Computed values

Task: estimate the PBEsol result for the point defect V_Ba⁰ in fluorite-type barium difluoride (24-atom supercell).
Answer: net spin moment of the cell 2 μB and largest spin moment on one atom 0.152 μB

Q: What does PBE+D3 give for a neutral Si vacancy (site 1 of 2) in GeSi5N8 (I-4) (28-atom cell)?
A: The net spin moment of the cell is 4 μB and the largest spin moment on one atom is 0.480 μB.

Task: estimate the WC result for the point defect B_Ge (site 1 of 2) in Ge₃Si₃N₈ (C2) (1 out of 6).
Answer: net spin moment of the cell 1 μB and largest spin moment on one atom 0.043 μB

Task: estimate the r2SCAN result for the point defect V_Sc⁰ (site 1 of 2) in Sc₂In₃AlN₆ (Pm) (24-atom supercell) (remark: doubtful: the moment doesn't fit the electron count, so bands are partly filled on this k-mesh).
Answer: net spin moment of the cell 2.847 μB and largest spin moment on one atom 0.411 μB

Task: estimate the r2SCAN result for the point defect Eu_In in InN (indium mononitride) (dopant: Eu, 25%).
Answer: net spin moment of the cell 6 μB and largest spin moment on one atom 6.043 μB

Task: estimate the r2SCAN+D3(BJ) result for the point defect Pb_Ga (site 1 of 2) in In₃Ga₂AlP₆ (P3m1) (1 out of 6) (remark: doubtful).
Answer: net spin moment of the cell 0.250 μB and largest spin moment on one atom 0.025 μB

Q: What does PBEsol give for the point defect Sn_Bi in a sheet of BiSbS₃ (1 out of 4) (remark: doubtful: the moment doesn't fit the electron count, so bands are partly filled on this k-mesh)?
A: The net spin moment of the cell is 0.778 μB and the largest spin moment on one atom is 0.154 μB.

Q: What does PBEsol give for the point defect Cd_Li in LiMgVO₄ (Cmcm) (1 out of 4)?
A: The net spin moment of the cell is 0.999 μB and the largest spin moment on one atom is 0.518 μB.

Task: estimate the PBEsol result for the point defect S_F (next to 3 Sn and 1 Sr) in SrSnF₄ (R3̄m) (1 out of 16).
Answer: net spin moment of the cell 1 μB and largest spin moment on one atom 0.266 μB

Task: estimate the r2SCAN result for the point defect Bi_Hf in HfSiC₂ (R3m) (+2.25% biaxial strain in the (0001) plane (indexed on the ordered cell), 1 in 7) (remark: doubtful).
Answer: net spin moment of the cell 1 μB

Q: What does PW91 give for the point defect Hg_Al in 2H-silver aluminium oxide (doped with 25% mercury and biaxially strained by +1% in the (0001) plane) (remark: doubtful: the moment doesn't fit the electron count, so bands are partly filled on this k-mesh)?
A: The net spin moment of the cell is 0.573 μB and the largest spin moment on one atom is 0.199 μB.

Task: estimate the PBEsol+D3 result for the point defect V_N⁰ (next to 1 Al and 3 B) in AlBN₂ (P3m1) (36-atom supercell at -1% (0001) epitaxial strain) (remark: doubtful: the moment doesn't fit the electron count, so bands are partly filled on this k-mesh).
Answer: net spin moment of the cell 0.778 μB and largest spin moment on one atom 0.034 μB

Q: What does PBEsol give for a neutral Sb vacancy (site 5 of 6) in GaAl5Sb6 (Pm) (24-atom cell) (remark: doubtful)?
A: The net spin moment of the cell is 0.040 μB and the largest spin moment on one atom is 0.002 μB.

Q: What does PBE give for the point defect Al_Ti (site 4 of 4) in TiO₂ (titanium(IV) oxide) (C2) (dopant: Al, 25%)?
A: The net spin moment of the cell is 1 μB and the largest spin moment on one atom is 0.376 μB.

Task: estimate the r2SCAN+rVV10 result for Cl substituting for O (site 3 of 3) in Ca3WO6 (P21/c) (4.17% Cl).
Answer: net spin moment of the cell 1 μB and largest spin moment on one atom 0.631 μB

Task: estimate the PBEsol result for the point defect Ga_Zn in wurtzite zinc telluride (1 out of 18) (remark: doubtful).
Answer: net spin moment of the cell 0.242 μB and largest spin moment on one atom 0.050 μB

Task: estimate the PBEsol+U result for Sb substituting for Zn (site 1 of 3) in Zn5Se4Te (I-4m2) (20% Sb) (remark: doubtful).
Answer: net spin moment of the cell 0.382 μB and largest spin moment on one atom 0.083 μB

Q: What does PBE0+D4 give for the point defect As_S in In₂Ga₂SSe₃ (P3m1) (1 out of 4) (remark: doubtful)?
A: The net spin moment of the cell is 0.500 μB and the largest spin moment on one atom is 0.115 μB.

Task: estimate the rev-vdW-DF2 result for a neutral W-on-S antisite (site 2 of 3) in WMoS3Se (P3m1) (24-atom cell).
Answer: net spin moment of the cell 1.964 μB and largest spin moment on one atom 1.131 μB

Task: estimate the HSEsol result for the point defect Fe_Cr⁰ in FeCr₂S₄ (iron thiochromite) (Fd3̄m) (28-atom supercell).
Answer: net spin moment of the cell 8.002 μB and largest spin moment on one atom 3.332 μB

Task: estimate the PBE result for the point defect V_Ga⁰ in ScGaN₂ (Pmmn) (32-atom supercell) (remark: doubtful).
Answer: net spin moment of the cell 0.278 μB and largest spin moment on one atom 0.031 μB

Task: estimate the PBE result for N substituting for C (next to 1 Si and 3 Ti) in TiSiC2 (R3m) (1 in 14) (remark: doubtful: the moment doesn't fit the electron count, so bands are partly filled on this k-mesh).
Answer: net spin moment of the cell 0.572 μB and largest spin moment on one atom 0.090 μB

Task: estimate the LDA result for the point defect Sn_Ga (site 2 of 4) in GaAlN₂ (R3m) (dopant: Sn, 8.33%) (remark: doubtful).
Answer: net spin moment of the cell 0.310 μB and largest spin moment on one atom 0.120 μB

Q: What does PBEsol give for the point defect V_Mo⁰ in W₃MoS₈ (P6̄m2) (48-atom supercell) (remark: doubtful: the moment doesn't fit the electron count, so bands are partly filled on this k-mesh)?
A: The net spin moment of the cell is 1.763 μB and the largest spin moment on one atom is 0.296 μB.

Q: What does PBE give for the point defect Pb_Al in AlSb (aluminium antimonide) (P3m1) (1 out of 18) (remark: doubtful)?
A: The net spin moment of the cell is 0.467 μB and the largest spin moment on one atom is 0.034 μB.

Q: What does PBE+D3(BJ) give for the point defect S_Cl in Ca₂H₂ClBr (P4mm) (1 out of 4)?
A: The net spin moment of the cell is 1 μB and the largest spin moment on one atom is 0.509 μB.

Task: estimate the optB88-vdW result for the point defect V_In⁰ (site 3 of 3) in ScInN₂ (Amm2) (24-atom supercell) (remark: doubtful).
Answer: net spin moment of the cell 0.278 μB and largest spin moment on one atom 0.041 μB

Q: What does PBEsol give for the point defect V_N⁰ (site 7 of 7) in Sc₄In₃N₇ (Cm) (42-atom supercell) (remark: doubtful: the moment doesn't fit the electron count, so bands are partly filled on this k-mesh)?
A: The net spin moment of the cell is 0.590 μB and the largest spin moment on one atom is 0.056 μB.

Task: estimate the PBE result for the point defect V_Na⁰ in Na₂LiRh₃O₆ (C2/m) (36-atom supercell).
Answer: net spin moment of the cell 1 μB and largest spin moment on one atom 0.090 μB

Q: What does PBE+D4 give for the point defect As_Te (5-fold site) in LaOBiTe₂ (Cmme) (1 out of 12) (remark: doubtful: the moment doesn't fit the electron count, so bands are partly filled on this k-mesh)?
A: The net spin moment of the cell is 0.767 μB and the largest spin moment on one atom is 0.192 μB.

Q: What does PBEsol+D3(BJ) give for the point defect Pb_Al in layered α-lithium aluminium oxide (-0.75% (0001) biaxial strain ({111} of the parent cubic lattice), 1 out of 7 replaced)?
A: The net spin moment of the cell is 0.986 μB and the largest spin moment on one atom is 0.243 μB.

Q: What does r2SCAN give for a neutral P vacancy (site 1 of 5) in Ga4Al2P5As (Pmm2) (48-atom cell) (remark: doubtful)?
A: The net spin moment of the cell is 0.334 μB and the largest spin moment on one atom is 0.040 μB.